DFT-PBE run on HfVS4 (C2/m), ultrathin sheet, 1-layer (remark: doubtful: the k-mesh, or the interpolation on it, may be too coarse) finished: density of states within about 0.2 eV of the Fermi level = 0.461 states/eV per atom
DFT-PBEsol run on ordered Mg0.5Cd0.5Se(010) (Pmn2_1), 8.5 Å slab finished: ionization potential = 6.16 eV
DFT (LDA) run on MgLiSn (F-43m) finished: density of states within about 0.2 eV of the Fermi level = 0.426 states/eV per atom, mean Fermi velocity = 8.488 10⁵ m/s
DFT (LDA) run on Sn2GeSi5 (Pm), neutral Si interstitial, 32-atom cell finished: largest shift of a host atom = 0.721 Å
DFT-PBE run on HgZnS2 (P63mc), neutral Cu interstitial, 32-atom cell, from the pure elements (remark: doubtful: it includes the strain energy of another functional's geometry) finished: defect formation energy = 1.80 eV
DFT-PBE run on InAlAsSb (R3m) finished: volume = 23.9 Å³ per atom
PET-OMAD-S (machine-learned potential) run on beta-tin Si (I41/amd), neutral N interstitial, 32-atom cell, from the pure elements finished: defect formation energy = 0.09 eV
DFT-PBEsol run on TiSi (Cmmm), (100) surface, 5.4 Å film finished: density of states within about 0.2 eV of the Fermi level = 0.937 states/eV per atom
AM05 run on Zr2TaC2N (I4/mmm), neutral interstitial hydrogen, 30-atom host supercell, chemical potentials taken from the elemental phases (remark: doubtful: it includes the strain energy of another functional's geometry) finished: defect formation energy = 1.11 eV
DFT-PBE run on Sc2V (P-6m2), (11-20) surface, 4.7 Å film finished: density of states within about 0.2 eV of the Fermi level = 1.465 states/eV per atom, spin polarisation near the Fermi level = -4.95 %, largest spin moment on one atom = 1.936 μB
DFT (r2SCAN) run on TiSi4C5 (R3m), substitutional aluminum impurity at the silicon site (site 2 of 4), 1 in every 16 substituted finished: lattice constant a = 3.122 Å, lattice constant c = 38.95 Å, mean distance from the doped site to its 4 nearest neighbours = 1.994 Å, change in volume per atom = 0.856 %
DFT-PBEsol run on Li2Sr2CTe (Pmn2_1) finished: volume = 21.8 Å³ per atom
PBE+D3(BJ) run on Sb2S3 (P-3m1) finished: mean electron mass = 0.21 electron masses
rVV10 run on TaSi2, (001)-cut slab, with a thickness of about 8 Å finished: work function = 4.24 eV
DFT (r2SCAN) run on Rb2KF3 (C2/c) finished: energy of formation = -2.89 eV per atom
DFT-PBE run on wurtzite CdS(10-10) (P6_3mc), 14.5 Å slab finished: ionization potential = 5.96 eV [experiment: CdS (P63mc): ionisation energy 7.21 eV]